Calculated properties

Compound, Symmetry, Method, Result
monoclinic Cu-Au-Al compound Cu2Au6Al, No. 12, r²SCAN, average volume per atom 15.9 Å³ per atom
orthorhombic barium gallium silicide Ba2Ga3Si, No. 69, r²SCAN, ρλ product along the least favorable axis 76.2 ×10⁻¹⁶ Ω m²